Calculated properties

Crystal & Space group & System & Method & Remark & Result \\
\hline
hafnium dioxide & Pca2₁, orthorhombic & P_O, 4a site, nearest neighbours 3 Hf + 1 O, d_avg = 2.21 Å & DFT (r2SCAN) & - & Bader charge of the P atom in charge state +7 3.79 e; Bader charge of the P atom in charge state +3 1.04 e; Bader charge of the P atom in charge state +1 -0.28 e; Bader charge of the P atom in charge state 0 -0.96 e; Bader charge of the P atom in charge state -1 -1.38 e \\
an O vacancy in a stack of monoclinic HfO2(010) between TiN(001) electrodes with 7.5 more O per nm² & - & 9.2 Å from the electrode's outer plane at interface 2, in the monoclinic HfO2, at a site bonded to 3 Hf, 9.4×10¹³ per cm² & DFT (r2SCAN) & one site in one model; not checked against measurements & E^f at E_F of the metal electrode, vs. O₂ molecules 6.20 eV; energy change for transferring the O from this site into the electrode in place of an inner N, which shifts towards or into the interface (negative when favourable) 5.50 eV; O scavenging energy, site to pre-existing electrode N vacancy (negative if favorable) 1.01 eV; energy cost of taking O from this site to the nearer interface (negative = energy gain) 3.89 eV \\
MoO2(HCl)N adsorbed on Mo/N-terminated β-Mo2N(001) & - & - & optB88-vdW//rev-vdW-DF2 & the same calculation in rev-vdW-DF2 missed its lab check; some starts fell apart, so it may be short-lived & formation energy (reference states: Mo(s), HCl(g), NH₃(g), H₂O(g), H₂(g)) -2.65 eV \\
gas-phase ion-pair formation e⁻ + Me-amd → CH3NCNCH3⁺ + CH3⁻ + e⁻ & - & parent molecule: the neutral radical of the N,N'-dimethylacetamidinato ligand & r2SCAN-D4//ωB97X-D3(BJ) & not checked against measurements & thermochemical threshold at 0 K 9.64 eV \\
polar o-phase (Pca21) ZrO₂ (111) film with 5 layers of metal ions and vacuum on both sides & - & ε_biaxial = -1.5%, 1 OH⁻(ads) on P+ and 1 H⁺(ads) on P− per cell of area 44 Å², polar axis ∥ [001] & r2SCAN+rVV10 & the same calculation in HSE06 missed its lab check; sensitive to the arrangement of H; the k-mesh can miss a band edge & ionization energy from the bulk VBM at the positive polar surface 6.81 eV; ionization energy from the bulk VBM at the negative polar surface 6.59 eV \\
nucleophilic cleavage by F⁻ of the Si–N bond in the Si(OH)₃-NH₂ cluster model of Si3N4 in aqueous media & - & associative alternative to the lowest reaction path identified, at 1 M etchant with 4 more explicit waters & r2SCAN-D4/SMD//B3LYP-D4 & this method missed its lab check; ωB97M-V's Si-N barriers are far below those from measured etch rates & activation free energy at 25 °C (largest rise from the reactants or any earlier minimum) 36.7 kJ mol⁻¹ \\
H-covered GaN(0001)-2×2 with N adatoms & - & neutral Zn atom on Ga's site, 1.05 nm² cell & HSE06-D3(BJ)//r2SCAN+rVV10 & r2SCAN+rVV10 missed its lab check; includes a rearrangement of the surface; the polar slab has an unscreened field & segregation energy from the fifth atomic layer to the top atomic layer (a site that bears an adatom) (negative if favourable) -1.47 eV \\
bare Mo(110) & - & MoO2Cl2 adsorbed on a full inhibitor layer of benzotriazole (bound by benzotriazole → C6H5N3*; 2.0 per nm²), less one molecule per cell,, 1.54 nm² cell & transition-state theory on r2SCAN+rVV10 & not checked against measurements; with estimated vibrations & Arrhenius E_a for molecular desorption at 400 °C 4.86 eV; log10(A_des / s⁻¹) for molecular desorption at 400 °C 18.2; 250 °C rate constant for desorption as the intact molecule, as log10(k/s⁻¹) -28.7; 400 °C rate constant for desorption as the intact molecule, as log10(k/s⁻¹) -18.2; 550 °C rate constant for desorption as the intact molecule, as log10(k/s⁻¹) -11.6 \\
second transition state in the aqueous cleavage of the Si-C bond of Si(OH)3-CH2NH2 (a cluster model of a low-k film, as made or after a plasma) by HF & - & 3 further explicit waters, etchant at 1 mol/L, associative path; at this point: Si-C breaks and H transfer & ωB97M-V/SMD//B3LYP-D4 & - & WBI of the Si–C bond to the leaving group 0.17; IAO charge on the central Si atom 1.94 e; partial charge on the leaving carbon from intrinsic atomic orbital analysis -0.69 e \\
COF₂ adsorbed on α-cristobalite SiO₂(101) with 4.9 × 10¹⁴ single silanols per cm² & - & non-dissociative adsorption, θ = 0.61 nm⁻² & ωB97M-V//r2SCAN+rVV10 & the same calculation in r2SCAN+rVV10 missed its lab check; at best metastable, as a reacted form is lower in r2SCAN+rVV10 & adsorption energy (negative if bound) -0.44 eV \\
Al₃Hf & I4/mmm, tetragonal & randomly distributed Al vacancies, tetragonal D022, Al-site defect fraction 8%, equivalent to 6.2 in every 100 lattice sites & LDA on PBEsol geometries & - & Fermi-level DOS per atom 0.47 states/(eV atom) \\
amorphous oxide with a metal composition of In:Ga:Zn = 3:1:1 & - & O atom (bonded to 1 In and 2 Ga; 2.60 Å from the defect) at an O vacancy holding one H (charge -1; as H on metal; the missing O was bonded to 3 In and 1 Ga; nearest metals Ga at 1.4 Å, In at 2.0 Å, In at 2.5 Å, In at 3.6 Å and Ga at 3.9 Å) & HSE06 on r2SCAN geometries & such values missed their lab check; a learned potential made the glass; metals trap two of the electrons, and in HSE06 such forms are almost never as stable as charge +1 & C_Q (e²qQ/h) of ¹⁷O 6.41 MHz \\
R-type 2L-BN in a sliding-induced stacking transition from Ab Bc to Ab Ca & - & under -4% biaxial strain, stacking listed bottom to top, anions in uppercase & optB86b-vdW & not checked against measurements; sensitive to the choice of valence shells & interlayer binding energy 25.15 meV Å⁻²; interlayer sliding barrier 3.69 meV per unit cell; energy barrier per unit area for interlayer sliding 0.734 meV Å⁻²; interlayer shear strength 262 MPa \\
clean Co(0001) & - & ordered monolayer of the amine C4H11N (R-NH2 → RNH2*, R = butyl) & r2SCAN+rVV10 on rev-vdW-DF2 geometries & not checked against measurements; a small difference, which magnifies errors & ΔE_rxn per additional molecule for a coverage change from 3.81 to 4.76 nm⁻² (exothermic if negative) -0.6 eV; ΔE_rxn per additional molecule for a coverage change from 4.76 to 5.44 nm⁻² (exothermic if negative) -0.6 eV \\
pseudomorphic Pd overlayer on Ti(0001) & - & - & r2SCAN+rVV10 & this method missed its lab check on wetting; the slab's magnetism may be an artefact & energy released per atom on forming the first monolayer from free gas-phase atoms (positive if exothermic) 5.62 eV; E_buried − E_overlayer per film atom, for the first monolayer under the top substrate layer 0.52 eV \\
SiBCN glass (H atomic fraction 8%, model stoichiometry Si₂₈B₂₄N₅₄C₈H₁₀) & - & reaction B-N + H2O → B-OH + H-N of one molecule with one B-N bond, one site selected for a low TS, d(B–N) = 1.46 Å, neighbors: 2 N + 1 C (attacked B), 1 B + 2 Si (leaving N), angles to the bond at N = 109°, 114° & PBE0-D3(BJ) on r2SCAN+rVV10 geometries & the glass is a bond-switching model; this glass's gap and easiest reactions may be those of defects & calculated E_g (Γ point, unreacted cell without the molecule) 4.09 eV; calculated Γ-point electronic gap of the cell in the initial state (molecule in place, not yet reacted) 4.11 eV \\
In-site-doped InP (F-43m) with 7.3×10²⁰ Mg atoms per cm³ (3.7% of that sublattice) & - & periodic dopant array, charge state q = 0, cell fixed to the undoped r2SCAN+rVV10 lattice, no SOC & LAK on r2SCAN geometries & not checked against measurements & band velocity at the Fermi surface normalized to the undoped band's (corrected for the dopant array's band folding) 0.96; spectral weight of the unfolded band at the Fermi surface 98 %; site-projected band weight on Mg (Fermi surface) 0.4 %; replaced-atom character of the undoped band at the Fermi surface 1.0 % \\
amorphous oxide with a metal composition of In:Ga:Zn = 4:1:1 & - & O atom (neighbours In at 2.06 Å (which has 5 O), In at 2.07 Å (6 O), In at 2.13 Å (6 O)), defect-free quenched configuration #1, spectral broadening 1 eV, measured ZnO peak used as the energy calibration standard & LAK with a full core hole on r2SCAN geometries & such values missed their lab check; a learned potential made the glass & oxygen K-edge XAS onset (0.25 Mb cross-section threshold) 531.31 eV; centroid energy of the O K-edge absorption spectrum between 528 and 548 eV 538.24 eV; O K-edge XANES peak energy (peak 1 of 3) 533.4 eV; absorption peak position E_peak at the O K edge (peak 2 of 3) 538.0 eV; photon energy at the 3rd of 3 O K-edge absorption maxima 540.7 eV \\
gaseous 1-dimethylamino-2-methyl-2-propanol (Hdmamp) & - & N atom (bonded to 3 C), free gas-phase molecule & r2SCAN on r2SCAN+rVV10 geometries & - & ground-state Bader charge of N -1.13 e; Bader charge on N in the core-hole state, including the charge of the hole -1.14 e \\
Na adatom on free-standing O-doped 1H-MoTe₂ monolayer (one upper-face Te replaced by O) & - & - & rev-vdW-DF2 on r2SCAN+rVV10 geometries & the same calculation in r2SCAN+rVV10 missed its lab check & E_ads at the most favorable site, referenced to the isolated atom, positive for binding 1.50 eV; ΔE at the most stable site, relative to an adatom on the defect-free sheet -0.68 eV \\
S substituting for Si at the coincidence interface of Si-terminated CoSi2(111) with N-terminated wurtzite AlN(000-1) & - & area per solute 1.10 nm², supercell with 9:13 surface cells, rotation angle 13.9°, in-plane strains in AlN of 0.7% and 0.7% & DFT (r2SCAN) & not checked against measurements; an idealized interface, with no sites tried inside the AlN & E_seg,min (from a substitutional site in bulk CoSi₂, negative if bound) -0.75 eV \\
W at the Σ3 (112)[1-10] symmetric tilt grain boundary in fcc Rh & - & one solute atom per 0.71 nm² & DFT-PBEsol & only its sign in r2SCAN was checked against measurements & change in Griffith work of interfacial separation per solute atom (Rice-Wang, negative if embrittling), solute at the energetically preferred site on either fracture surface -0.29 eV \\
dissociative electron ionisation of an isolated TaF₂Cl₂ molecule giving neutral TaFCl₂, F⁺ and 2 outgoing electrons & - & - & CCSD(T)//ωB97X-D3(BJ) & not checked against measurements; a ground state's spin is unsure & thermochemical threshold at 0 K 23.10 eV \\
pair of neutral Ar and Zr atoms in vacuum & - & lowest-energy state found, with respect to the isolated atoms & scalar-relativistic PBE0 & not checked against measurements & interaction potential at an internuclear distance of 2 Å 2.954 eV; interaction potential at an internuclear distance of 2.2 Å 1.329 eV; interaction potential at an internuclear distance of 2.4 Å 0.549 eV; interaction potential at an internuclear distance of 2.6 Å 0.223 eV; interaction potential at an internuclear distance of 2.8 Å 0.093 eV; interaction potential at an internuclear distance of 3 Å 0.042 eV \\